Crystal  Case  Method  Remark  Log10 of the backward rate constant in s⁻¹ (300 °C, per site at unit coverages)
surface reaction *HBr → *Br + *H on the Mo(321) surface already carrying 7.2 bromine atoms per nm²  lateral cell area: 1.11 nm²  harmonic transition-state theory on RPBE//rev-vdW-DF2  the saddle is mainly another motion than the bond's breaking  -4.6
reaction IrO(Cp)* → IrO* + (Cp)* on Ir(100)  -  harmonic transition-state theory on optB88-vdW//rev-vdW-DF2  the same calculation in rev-vdW-DF2 missed its lab check on barriers  -1.7
cleavage of adsorbed Si2H6 into 2 surface-bound SiH3 fragments on the (0001) surface of ruthenium already carrying 2.5 acetylacetonate groups per square nanometer  1.59 nm² cell, acac: acetylacetonate  harmonic transition-state theory on optB88-vdW//rev-vdW-DF2  the same calculation in rev-vdW-DF2 missed its lab check on clean surfaces' barriers  6.2
reaction Ni(cyclo[CCHCHCHCH])(CH2CHCH2)* → Ni(CH2CHCH2)* + cyclo[CCHCHCHCH]* on Ni/Si-terminated NiSi(010) (axes b < a < c)  -  harmonic transition-state theory on RPBE//rev-vdW-DF2  -  0.6